{"formula": "GdLu₇O₁₂", "sg": "I2₁2₁2₁", "xc": "r²SCAN shifted to the HSE06 gap", "long-wavelength index of refraction": 1.94, "ε_inf": 3.75, "index of refraction at 589 nm": 1.96, "optical anisotropy Δn in the long-wavelength limit": 0.002, "Δn(589 nm)": 0.002, "Abbe number V_d": 47}
{"formula": "CaCrSi₂O₆", "sg": "Pbca", "xc": "r²SCAN+U shifted to the HSE06 gap", "long-wavelength index of refraction": 1.68, "ε_inf": 2.81, "index of refraction at 589 nm": 1.69, "optical anisotropy Δn in the long-wavelength limit": 0.014, "Δn(589 nm)": 0.014, "Abbe number V_d": 57}
{"formula": "RuBrCl₃", "sg": "C2/m", "xc": "r²SCAN+rVV10 shifted to the HSE06 gap", "long-wavelength index of refraction": 2.46, "ε_inf": 6.06, "index of refraction at 589 nm": 2.91, "optical anisotropy Δn in the long-wavelength limit": 0.395, "Δn(589 nm)": 0.754, "absorption threshold for vertical transitions at α = 1 μm⁻¹ [eV]": 2.07}
{"formula": "C₁₄H₁₂BrN₅O₂", "sg": "P1̄", "xc": "r²SCAN+rVV10 shifted to the HSE06 gap", "long-wavelength index of refraction": 1.85, "ε_inf": 3.42, "index of refraction at 589 nm": 1.94, "optical anisotropy Δn in the long-wavelength limit": 0.428, "Δn(589 nm)": 0.550, "Abbe number V_d": 10}
{"formula": "KTh2V3O12", "sg": "C2/c", "xc": "r²SCAN shifted to the HSE06 gap", "long-wavelength index of refraction": 2.02, "ε_inf": 4.07, "index of refraction at 589 nm": 2.07, "optical anisotropy Δn in the long-wavelength limit": 0.120, "Δn(589 nm)": 0.132, "Abbe number V_d": 28}
{"formula": "ZnFeVO₄", "sg": "C2/m", "xc": "r²SCAN+U shifted to the HSE06 gap", "long-wavelength index of refraction": 2.26, "ε_inf": 5.10, "index of refraction at 589 nm": 2.65, "optical anisotropy Δn in the long-wavelength limit": 0.120, "Δn(589 nm)": 0.352, "absorption threshold for vertical transitions at α = 1 μm⁻¹ [eV]": 1.85}
{"formula": "KLi3Pa4O12", "sg": "Im-3", "xc": "r²SCAN shifted to the HSE06 gap + spin-orbit coupling", "long-wavelength index of refraction": 1.97, "ε_inf": 3.88, "index of refraction at 589 nm": 2.01, "Abbe number V_d": 37, "absorption threshold for vertical transitions at α = 1 μm⁻¹ [eV]": 4.93, "calculated excess of the optical onset over the energy gap [eV]": 0.38}
{"formula": "Cs₂AuNbS₄", "sg": "Fddd", "xc": "r²SCAN+rVV10 shifted to the HSE06 gap", "long-wavelength index of refraction": 2.26, "ε_inf": 5.11, "index of refraction at 589 nm": 2.44, "optical anisotropy Δn in the long-wavelength limit": 0.186, "Δn(589 nm)": 0.211, "absorption threshold for vertical transitions at α = 1 μm⁻¹ [eV]": 2.72}
{"formula": "alpha-CaAlF₅", "sg": "C2/c", "xc": "r²SCAN shifted to the HSE06 gap", "long-wavelength index of refraction": 1.38, "ε_inf": 1.91, "index of refraction at 589 nm": 1.39, "optical anisotropy Δn in the long-wavelength limit": 0.004, "Δn(589 nm)": 0.004, "Abbe number V_d": 120}
{"formula": "Cs2NaUOF5", "sg": "I4mm", "xc": "r²SCAN+U shifted to the HSE06 gap", "long-wavelength index of refraction": 1.57, "ε_inf": 2.47, "index of refraction at 589 nm": 1.59, "optical anisotropy Δn in the long-wavelength limit": 0.061, "Δn(589 nm)": 0.064, "Abbe number V_d": 60}
{"formula": "Rb2Th2S5", "sg": "Cmce", "xc": "r²SCAN+rVV10 shifted to the HSE06 gap", "long-wavelength index of refraction": 2.36, "ε_inf": 5.58, "index of refraction at 589 nm": 2.52, "optical anisotropy Δn in the long-wavelength limit": 0.216, "Δn(589 nm)": 0.303, "absorption threshold for vertical transitions at α = 1 μm⁻¹ [eV]": 3.07}
{"formula": "As₂P", "sg": "P1", "xc": "r²SCAN shifted to the HSE06 gap", "long-wavelength index of refraction": 3.60, "ε_inf": 13.0, "index of refraction at 589 nm": 4.54, "optical anisotropy Δn in the long-wavelength limit": 0.402, "Δn(589 nm)": 1.069, "absorption threshold for vertical transitions at α = 1 μm⁻¹ [eV]": 1.39}
{"formula": "C₂H₂N₁₀Rb₂", "sg": "P2₁/c", "xc": "r²SCAN+rVV10 shifted to the HSE06 gap", "long-wavelength index of refraction": 1.71, "ε_inf": 2.91, "index of refraction at 589 nm": 1.73, "optical anisotropy Δn in the long-wavelength limit": 0.166, "Δn(589 nm)": 0.177, "Abbe number V_d": 42}
{"formula": "LiCa₂IO₆", "sg": "P2₁/c", "xc": "r²SCAN shifted to the HSE06 gap", "long-wavelength index of refraction": 1.82, "ε_inf": 3.33, "index of refraction at 589 nm": 1.85, "optical anisotropy Δn in the long-wavelength limit": 0.013, "Δn(589 nm)": 0.014, "Abbe number V_d": 49}
{"formula": "CsSnSe3", "sg": "P-1", "xc": "r²SCAN+rVV10 shifted to the HSE06 gap", "long-wavelength index of refraction": 2.45, "ε_inf": 6.00, "index of refraction at 589 nm": 2.76, "optical anisotropy Δn in the long-wavelength limit": 0.386, "Δn(589 nm)": 0.636, "absorption threshold for vertical transitions at α = 1 μm⁻¹ [eV]": 2.25}
{"formula": "Sr₂FeF₇", "sg": "P2₁/c", "xc": "r²SCAN+U shifted to the HSE06 gap", "long-wavelength index of refraction": 1.54, "ε_inf": 2.39, "index of refraction at 589 nm": 1.56, "optical anisotropy Δn in the long-wavelength limit": 0.009, "Δn(589 nm)": 0.010, "Abbe number V_d": 57}